HfO2 in Pca21, no. 29, oxygen vacancy, 4-coordinate O site, mean O–Hf bond length 2.18 Å, spin-only moments 1 μB (charge -1) and 0 μB (charge -2) | DD-r²SCAN (remark: such values missed their lab check) | FWHM at 0 K of the luminescence from hole capture by a centre of charge -2: 0.46 eV
chlorine-terminated Si(001)-2×1 surface with SB steps in the rebonded configuration, reaction Ge2H6(g) + Cl* → GeH3* + GeH3Cl(g) (exchange with a surface group; the two bonds swap partners) at a surface Si atom that is rebonded to a step, 4.73 nm² simulation cell | transition-state theory on RPBE//r²SCAN+rVV10 (remark: not checked against measurements) | log10 of the reaction rate per free site in s⁻¹ from the gas at 1 Torr and 400 °C: -21.1 | log10 of the reaction rate per free site in s⁻¹ from the gas at 1 Torr and 600 °C: -15.8 | log10 of the reaction rate per free site in s⁻¹ from the gas at 1 Torr and 800 °C: -12.5 | log10 of the reaction rate per free site in s⁻¹ from the gas at 1 Torr and 1000 °C: -10.2
Si(OEt)4 adsorbed on α-quartz SiO2(0001) with 9.7 geminal silanols per nm², molecularly adsorbed at 0.70 per nm² | r²SCAN+rVV10 (remark: this method missed its lab check) | adsorption energy E_ads (negative = exothermic): -0.89 eV
amorphous indium-gallium oxide (1:1 In:Ga), O atom (neighbours Ga at 1.81 Å (which has 4 O), Ga at 1.83 Å (4 O), In at 2.19 Å (6 O); 1.63 Å from the defect) at an O vacancy (charge +2; the missing O was bonded to 1 In and 3 Ga; nearest metals In at 2.0 Å, Ga at 2.3 Å, Ga at 2.5 Å, Ga at 2.6 Å and Ga at 2.9 Å) | LAK ΔSCF on r²SCAN geometries (remark: not checked against measurements; a learned potential made the glass; without the cell's charged background, about 0.2 eV higher per unit of positive charge) | XPS chemical shift ΔEb of the O 1s level relative to its mean in the defect-free film: 0.49 eV
InGaZnO4 (amorphous), O atom (neighbours Ga at 1.87 Å (which has 4 O), Ga at 1.92 Å (5 O), In at 2.09 Å (5 O); 2.91 Å from the defect) at an O vacancy (charge 0; the missing O was bonded to 2 In and 1 Ga; nearest metals In at 1.4 Å, Ga at 1.7 Å, In at 2.2 Å, Ga at 3.7 Å and Ga at 3.7 Å) | LAK with a full core hole on r²SCAN geometries (remark: such values missed their lab check; a learned potential made the glass) | O K-edge NEXAFS onset shift referenced to the same atom without the defect: -1.08 eV | O K-edge XAS spectral centroid relative to that of the same atom in the absence of the defect: -0.10 eV
adsorbed Ir monomer at a type-B step (triangular microfacet) on Ru(0001) | DFT (PBEsol) | ΔE(terrace → step foot): -0.870 eV
the reaction CH3N(CH)NH2* → CH3NCH* + NH2* on Ni(111) | harmonic transition-state theory on RPBE//rev-vdW-DF2 | log10 of the forward rate coefficient in s⁻¹ at 200 °C: 7.7 | log10 of the forward rate coefficient in s⁻¹ at 300 °C: 8.6 | log10 of the forward rate coefficient in s⁻¹ at 400 °C: 9.2 | common logarithm of the rate constant of the back reaction in s⁻¹ per site, at 300 °C and unit coverages: -2.6
pristine W(110), reaction Mo(CO)6 → Mo(CO)5* + CO* at a full inhibitor layer of pyrrole (bound by pyrrole → C4H4N* + ½ H2; 4.7 per nm²), less one molecule per cell,, lateral cell area 1.48 nm², under 10 Pa of gas | transition-state theory on optB88-vdW//r²SCAN+rVV10 (remark: not checked against measurements; from a constrained structure, not a true saddle; the product can fall back, so it assumes a further step that takes 1 s; with estimated vibrations) | log10 of the net turnover frequency in s⁻¹ at 150 °C, neglecting competing reactions: -0.2 | log10 of the net turnover frequency in s⁻¹ at 250 °C, neglecting competing reactions: -1.2 | log10 of the net turnover frequency in s⁻¹ at 350 °C, neglecting competing reactions: -3.4